First-principles data

Task: estimate the transition-state theory on HSE06-D3(BJ)//r²SCAN+rVV10 result for the reaction OH* + EtOH → OEt* + H2O (EtOH = ethanol) on wurtzite CoO(0001) with 5.7 bridging OH per nm² (a model of cobalt's native oxide) (1.40 nm² cell, gas at 10 Pa) (remark: r2SCAN+rVV10 missed its lab check on sticking probabilities; an upper limit; includes a rearrangement of the surface; no saddle was found).
Answer: log10 of the net turnover frequency in s⁻¹ at 150 °C, neglecting competing reactions 4.6, log10 of the net turnover frequency in s⁻¹ at 250 °C, neglecting competing reactions 4.5, log10 of the net turnover frequency in s⁻¹ at 350 °C, neglecting competing reactions 4.4 and log10 of the net turnover frequency in s⁻¹ at 450 °C, neglecting competing reactions 4.4

Task: estimate the r²SCAN+rVV10 result for the reaction O-H* + Hf(NEtMe)4 → O-Hf(NEtMe)3* + HNEtMe (Hf(NEtMe)4 = tetrakis(ethylmethylamido)hafnium) on hydroxylated α-cristobalite SiO2(101) (4.9 single silanols/nm²) (1.63 nm² supercell).
Answer: newly formed Hf-O bond length in the product 1.97 Å

Task: estimate the transition-state theory on ωB97M-V//r²SCAN+rVV10 result for the reaction O-H* + AsH3 → O-AsH2* + H2 (with that O pulled off the surface in the product's settled form, so that the unit has no bond to the surface) on amorphous Al2O3 with 7.2 OH per nm² (1.11 nm² cell, gas at 10 Pa) (remark: r2SCAN+rVV10 missed its lab check on sticking probabilities; a lower path may exist; one patch of a glass that a learned potential made; the slab has a lower form).
Answer: Arrhenius activation energy of the surface reaction starting from the adsorbed state at 250 °C 2.07 eV, log10 of the surface reaction rate constant relative to the adsorbed state, k in s⁻¹, T = 250 °C -8.8 and log10 of the fraction of impinging molecules that react at 250 °C -21.0

Q: What does HSE06-D3(BJ)//r²SCAN+rVV10 give for the reaction O-H* + Hf(NMe2)4 → O-Hf(NMe2)3* + HNMe2 (Hf(NMe2)4 = tetrakis(dimethylamido)hafnium) at a full inhibitor layer of aniline (bound by aniline + OH* → C6H6N* + H2O; 4.6 per nm²), less one molecule per cell, on HfO2(-111) (monoclinic, hydroxylated, terminal OH 2.3/nm², bridging OH 2.3/nm²) (1.31 nm² supercell) (remark: not checked against measurements)?
A: The reaction energy between isolated reactants and isolated products is 1.41 eV.

Task: estimate the transition-state theory on rev-vdW-DF2//r²SCAN+rVV10 result for the reaction [C8H17S]* + Hf(NMe2)4 → NMe2* + [C8H17S]Hf(NMe2)3 (Hf(NMe2)4 = tetrakis(dimethylamido)hafnium) at a full inhibitor layer of 1-octanethiol (bound by OctSH → C8H17S* + ½ H2; 6.1 per nm²) on bare W(110) (1.48 nm² cell, gas at 10 Pa) (remark: not checked against measurements; an inhibitor lifts off the surface, over an unknown barrier; from a constrained structure, not a true saddle; the final products' energy is unknown; with estimated vibrations).
Answer: log10 of the net turnover frequency in s⁻¹ at 150 °C, neglecting competing reactions -130.1, log10 of the net turnover frequency in s⁻¹ at 250 °C, neglecting competing reactions -106.5 and log10 of the net turnover frequency in s⁻¹ at 350 °C, neglecting competing reactions -90.5

Q: What does r²SCAN+rVV10 give for the reaction SiMe2(nOct)(NMe2) → C12H28NSi* + H* (by C-H scission, with the H going to the surface's N; SiMe2(nOct)(NMe2) = (dimethylamino)dimethyl(octyl)silane) on bare TiN(100) (1.78 nm² cell) (remark: crowded by its periodic images)?
A: The qB(reacting Ti, TS) from Bader charge analysis is 1.86 e, the qB(reacting N, TS) from Bader charge analysis is -1.74 e, the qB(reacting C, TS) from Bader charge analysis is -1.15 e and the qB(reacting H, TS) from Bader charge analysis is 0.35 e.

Q: What does r²SCAN+rVV10 give for the reaction TaCl5 → TaCl4* + Cl* at a full inhibitor layer of (dimethylamino)trimethylsilane (bound by SiMe3(NMe2) → SiC5H14N* + ½ H2; 1.9 per nm²), less one molecule per cell, on bare Ru(0001) surface (1.57 nm² supercell) (remark: not checked against measurements)?
A: The adsorbed-product state energy with respect to the isolated reactants is -4.41 eV.

Task: estimate the rev-vdW-DF2//r²SCAN+rVV10 result for the reaction Cl* + PH2(tBu) → PH(tBu)* + HCl (PH2(tBu) = (tert-butyl)phosphine) on Si0.5Ge0.5(100)(2×1) at 1 ML Cl coverage (one Cl on each dimer atom) (1.22 nm² supercell) (remark: r2SCAN+rVV10 missed its lab check on barriers; one random arrangement of the alloy).
Answer: transition-state energy relative to the separated reactants 0.42 eV and largest barrier from a minimum on the path itself 0.79 eV

Task: estimate the transition-state theory on optB88-vdW//r²SCAN+rVV10 result for the reaction [C4H9S]* + Hf(NMe2)4 → NMe2* + [C4H9S]Hf(NMe2)3* (Hf(NMe2)4 = tetrakis(dimethylamido)hafnium) at a full inhibitor layer of butanethiol (bound by BuSH → C4H9S* + ½ H2; 5.9 per nm²) on bare Cu(100) surface (at a gas pressure of 10 Pa, in a 1.01 nm² simulation cell) (remark: not checked against measurements; a higher saddle may lie on the way; a product has no bond to the surface, and might desorb; a surface atom is drawn up, over an unknown barrier; an inhibitor lifts off the surface, over an unknown barrier; from a constrained structure, not a true saddle; includes a rearrangement of the surface; the top may be a constrained point on the way into the layer; with estimated vibrations).
Answer: log10(k_rev/s⁻¹) at 250 °C 7.9

Q: What does transition-state theory on rev-vdW-DF2//r²SCAN+rVV10 give for H2 adsorbed on β-Si3N4(0001) with 6.0 OH and 6.0 NH per nm², carrying the product of O-H* + Ru(dmpd)2 → O-Ru(dmpd)* + Hdmpd (at a gas pressure of 10 Pa, in a 1.50 nm² simulation cell) (remark: not checked against measurements; the precursor's own reaction is doubtful; the slab has a lower form)?
A: The common logarithm of the fraction of sites occupied by the intact molecule at equilibrium at 250 °C, disregarding reactions is -9.5.

Task: estimate the transition-state theory on r²SCAN+rVV10 result for the reaction Ru(acac)2(CO)2 → Ru(acac)2(CO)* + CO* (Ru(acac)2(CO)2 = bis(acetylacetonato)dicarbonylruthenium) on bare Co(0001) surface (at a gas pressure of 10 Pa, in a 1.47 nm² simulation cell) (remark: this method missed its lab check on sticking probabilities; crowded by its periodic images; the adsorbed molecule has a nearly broken bond; with estimated vibrations).
Answer: log10 of the net turnover frequency in s⁻¹ at 150 °C, neglecting competing reactions 0.7, log10 of the net turnover frequency in s⁻¹ at 250 °C, neglecting competing reactions 3.2, log10 of the net turnover frequency in s⁻¹ at 350 °C, neglecting competing reactions 4.0 and log10 of the net turnover frequency in s⁻¹ at 450 °C, neglecting competing reactions 4.0